DFT results

| compound | symmetry | method | volume [Å³/atom] |
|---|---|---|---|
| Y3Pt2AgIn3 | No. 189 | DFT (r2SCAN) | 22.0 |
| LuPdSn | No. 189 | DFT (r2SCAN) | 20.8 |
| NiPdCu6 | No. 123 | DFT (r2SCAN) | 11.8 |
| Zn5In2S8 | I-4m2 | DFT (r2SCAN) | 21.6 |